First-principles data

With RPBE//r2SCAN+rVV10, we obtain for the etch step *RuF3 + *F → RuF4(g) (the Ru is an adatom, and takes F from the terrace) on Ru(0001) whose terrace holds 8.9 F atoms per nm² (1.01 nm² supercell) (remark: not checked against measurements; the path was followed in a higher electronic state) a surface reaction energy before product desorption of -0.41 eV.